Computed values

* RuCp adsorbed on Ru(10-11): rev-vdW-DF2 net adsorbate charge (Bader partitioning of the electron density) 0.10 e, adsorbate-induced work function change, one adsorbate per 0.93 nm² -0.79 eV, highest harmonic wavenumber of the adsorbate 3162 cm^-1
* CH2OH adsorbed on Al-terminated γ-TiAl(110): rev-vdW-DF2 net adsorbate charge (Bader partitioning of the electron density) -0.86 e, adsorbate-induced work function change, one adsorbate per 1.37 nm² -0.41 eV, highest harmonic wavenumber of the adsorbate 3604 cm^-1
* atomic H adsorbed on fluorinated α-Al2O3(0001), with 5.1 terminal F and 5.1 bridging F per nm², coverage of 0.73 nm⁻²: r²SCAN+rVV10 Bader net charge on the adsorbed molecule or its fragments 0.01 e, adsorption-induced change in vacuum level, ΔE_vac -0.14 eV, adsorbate magnetic moment, Hirshfeld spin analysis, magnitude 0.73 Bohr magnetons
* Mo(c-CCHCHCHCH)(CH2CHCH2)(CO)2 adsorbate on the (110) facet of Mo: rev-vdW-DF2 net adsorbate charge (Bader partitioning of the electron density) -2.97 e, adsorbate-induced work function change, one adsorbate per 1.75 nm² -0.48 eV, highest harmonic wavenumber of the adsorbate 3116 cm^-1
* B2 on tetragonal WSi2(112) with Si termination: rev-vdW-DF2 net adsorbate charge (Bader partitioning of the electron density) -1.76 e, adsorbate-induced work function change, one adsorbate per 1.24 nm² 0.20 eV, highest harmonic wavenumber of the adsorbate 1134 cm^-1
* CoCp(CO)2 adsorbed on Si(100)-(2×1), with one Cl on each dimer atom, non-dissociative adsorption, θ = 0.85 nm⁻²: r²SCAN+rVV10 Bader net charge on the adsorbed molecule or its fragments 0.02 e, adsorption-induced change in vacuum level, ΔE_vac -0.26 eV
* HCl on clean β-Mo2N(001), non-dissociative adsorption, θ = 0.69 nm⁻²: r²SCAN+rVV10 (remark: the surface is metastable, as it has a lower form; at best metastable, as a reacted form is lower in r2SCAN+rVV10) Bader net charge on the adsorbed molecule or its fragments 0.00 e, ΔWF on adsorption -0.19 eV
* adsorbed CF3C(O)CC(O)CF2O on Cu(111): rev-vdW-DF2 net adsorbate charge (Bader partitioning of the electron density) -1.67 e, adsorbate-induced work function change, one adsorbate per 1.41 nm² 0.81 eV, highest harmonic wavenumber of the adsorbate 1454 cm^-1
* CH2C(O)CHCO adsorbed on Rh(111): rev-vdW-DF2 net adsorbate charge (Bader partitioning of the electron density) -0.81 e, adsorbate-induced work function change, one adsorbate per 1.01 nm² -0.18 eV, highest harmonic wavenumber of the adsorbate 3102 cm^-1
* SiBrI2 adsorbed on Si-terminated C49-TiSi2(021) (axes a < c < b): rev-vdW-DF2 (remark: the surface itself rearranges; an adsorbate has partly split; some starts fell apart, so it may be short-lived) net adsorbate charge (Bader partitioning of the electron density) -0.77 e, adsorbate-induced work function change, one adsorbate per 1.36 nm² -0.29 eV, highest harmonic wavenumber of the adsorbate 403 cm^-1
* EtSH adsorbed on AlN(0001), with NH2 on three in four of the top Al atoms and NH3 on the rest, non-dissociative adsorption, θ = 1.00 nm⁻²: r²SCAN+rVV10 (remark: the slab has an unscreened polarization field) Bader net charge on the adsorbed molecule or its fragments -0.02 e, adsorption-induced change in vacuum level, ΔE_vac 0.26 eV
* Hf(NEtMe)4 adsorbed on dried amorphous SiO2, with strained, exposed Si and 1.4 free OH per nm², non-dissociative adsorption, θ = 0.69 nm⁻²: r²SCAN+rVV10 (remark: one small patch, and a learned potential made the glass; the surface is metastable, as it has a lower form; at best metastable, as a reacted form is lower in r2SCAN+rVV10) Bader net charge on the adsorbed molecule or its fragments 0.09 e, adsorption-induced change in vacuum level, ΔE_vac -0.82 eV
* clean monoclinic HfO2(-111) substrate after COS adsorption, non-dissociative adsorption, θ = 0.76 nm⁻²: r²SCAN+rVV10 Bader net charge on the adsorbed molecule or its fragments -0.14 e, adsorption-induced change in vacuum level, ΔE_vac 0.39 eV
* Ir(acac) adsorbed on Ir(111), acac: acetylacetonate: rev-vdW-DF2 net adsorbate charge (Bader partitioning of the electron density) -0.18 e, adsorbate-induced work function change, one adsorbate per 1.03 nm² -1.13 eV, highest harmonic wavenumber of the adsorbate 3066 cm^-1
* SiH3SiHSiH3 adsorbed on Si-terminated tetragonal MoSi2(112) precovered with 16.9 Si per nm², 1.24 nm² cell: rev-vdW-DF2 (remark: the surface itself rearranges; the layer rearranges into a lower form than its reference; the layer has a lower arrangement that the search missed) net adsorbate charge (Bader partitioning of the electron density) -0.01 e, adsorption-induced work function shift Δφ -0.17 eV, highest harmonic wavenumber of the adsorbate 2151 cm^-1
* N2 adsorbed on hydroxylated anatase TiO2(001), with 4.7 terminal OH per nm², coverage 0.78 per nm², intact: r²SCAN+rVV10 (remark: the real surface's reconstruction is left out) Bader net charge on the adsorbed molecule or its fragments 0.00 e, adsorption-induced change in vacuum level, ΔE_vac -0.04 eV
* Ta(CH3CH(CH2)CH3)Cl4/Al3Ta(110) (Al-terminated): rev-vdW-DF2 net adsorbate charge (Bader partitioning of the electron density) -1.77 e, adsorbate-induced work function change, one adsorbate per 1.4 nm² 0.50 eV, highest harmonic wavenumber of the adsorbate 3013 cm^-1
* ScCpCl adsorbed on Al/Sc-terminated Al3Sc(111): rev-vdW-DF2 net adsorbate charge (Bader partitioning of the electron density) 0.23 e, adsorbate-induced work function change, one adsorbate per 1.16 nm² -0.23 eV, highest harmonic wavenumber of the adsorbate 3147 cm^-1
* cyclo-[C(CCH2)CCHCHCH] on Si-terminated NiSi2(111): rev-vdW-DF2 net adsorbate charge (Bader partitioning of the electron density) -1.66 e, adsorbate-induced work function change, one adsorbate per 1.15 nm² -0.57 eV, highest harmonic wavenumber of the adsorbate 3130 cm^-1
* GeCl4 on clean NiSi(010) (Pnma setting, b the shortest axis), non-dissociative adsorption, θ = 0.89 nm⁻²: r²SCAN+rVV10 (remark: partly dissociated, with a bond stretched by over 18%; the thin slab distorts; the surface is metastable, as it has a lower form; at best metastable, as a reacted form is lower in r2SCAN+rVV10) Bader net charge on the adsorbed molecule or its fragments -1.19 e, ΔWF on adsorption 0.45 eV
* PH3 adsorbed on the hydroxylated (10-10) surface of wurtzite ZnO carrying 3.0 terminal OH, 3.0 bridging OH and 3.0 H2O per nm², non-dissociative adsorption, θ = 0.75 nm⁻²: r²SCAN+rVV10 Bader net charge on the adsorbed molecule or its fragments 0.03 e, adsorption-induced change in vacuum level, ΔE_vac -0.13 eV
* Mo(NtBu)2(NMe2)2 adsorbed on TiN(111), with a full layer of O in the places of the next N, and H on one O in three, non-dissociative adsorption, θ = 0.62 nm⁻²: r²SCAN+rVV10 (remark: an idealized termination; at best metastable, as a reacted form is lower in r2SCAN+rVV10) Bader net charge on the adsorbed molecule or its fragments 0.02 e, ΔWF on adsorption -0.02 eV
* WCl5(ads) on β-Si3N4(0001), surface termination 6.0 OH/nm² + 6.0 NH/nm², non-dissociative adsorption, θ = 0.67 nm⁻²: r²SCAN+rVV10 (remark: the surface is metastable, as it has a lower form; a bond of the surface opens) Bader net charge on the adsorbed molecule or its fragments -0.26 e, adsorption-induced change in vacuum level, ΔE_vac 0.43 eV, adsorbate magnetic moment, Hirshfeld spin analysis, magnitude 0.99 Bohr magnetons
* Al(CH3)3 adsorbed on the CO-precovered (4.3 nm⁻²), Al/Ni-terminated NiAl(110) surface, slab area 0.94 × 10⁻¹⁴ cm² per cell: rev-vdW-DF2 net adsorbate charge (Bader partitioning of the electron density) -0.07 e, adsorption-induced work function shift Δφ -0.16 eV, highest harmonic wavenumber of the adsorbate 3008 cm^-1
* H2 adsorbed on Al-terminated θ-CuAl2(001) precovered with 2.7 (Cp) per nm², slab area 1.83 × 10⁻¹⁴ cm² per cell: rev-vdW-DF2 net adsorbate charge (Bader partitioning of the electron density) -0.01 e, adsorption-induced work function shift Δφ -0.01 eV, highest harmonic wavenumber of the adsorbate 4254 cm^-1
* SiH3 adsorbate on IrSi(011) with Si termination, indexed with axes b < a < c: rev-vdW-DF2 (remark: some starts fell apart, so it may be short-lived) net adsorbate charge (Bader partitioning of the electron density) 0.49 e, adsorbate-induced work function change, one adsorbate per 1.57 nm² -0.12 eV, highest harmonic wavenumber of the adsorbate 2139 cm^-1
* CCCC on the Al/Rh-terminated (110) surface of RhAl: rev-vdW-DF2 net adsorbate charge (Bader partitioning of the electron density) -1.68 e, adsorbate-induced work function change, one adsorbate per 1.01 nm² 0.03 eV, highest harmonic wavenumber of the adsorbate 1756 cm^-1
* Ti(CH3C(CH2)CH3)I3 adsorbed on Al-terminated Al3Ti(110): rev-vdW-DF2 (remark: some starts fell apart, so it may be short-lived) net adsorbate charge (Bader partitioning of the electron density) -2.08 e, adsorbate-induced work function change, one adsorbate per 1.4 nm² 0.12 eV, highest harmonic wavenumber of the adsorbate 3000 cm^-1
* SiMe3(NHSiMe3) adsorbed on hydroxylated monoclinic ZrO2(-111), with 4.5 bridging OH per nm², coverage 0.75 per nm², intact: r²SCAN+rVV10 (remark: a bond of the surface opens) Bader net charge on the adsorbed molecule or its fragments 0.06 e, adsorption-induced change in vacuum level, ΔE_vac -0.37 eV
* CH3N(C)CHCH(O)N(CH3)CH3 adsorbed on Co(0001): rev-vdW-DF2 net adsorbate charge (Bader partitioning of the electron density) -1.12 e, adsorbate-induced work function change, one adsorbate per 0.85 nm² -1.42 eV, highest harmonic wavenumber of the adsorbate 3043 cm^-1
* SiCl2F adsorbed on Co/Si-terminated CoSi(100): rev-vdW-DF2 net adsorbate charge (Bader partitioning of the electron density) -0.25 e, adsorbate-induced work function change, one adsorbate per 1.17 nm² 0.63 eV, highest harmonic wavenumber of the adsorbate 823 cm^-1
* Al(CH3)F on the Al/Co-terminated (110) surface of CoAl: rev-vdW-DF2 net adsorbate charge (Bader partitioning of the electron density) 0.25 e, adsorbate-induced work function change, one adsorbate per 0.91 nm² -0.03 eV, highest harmonic wavenumber of the adsorbate 3014 cm^-1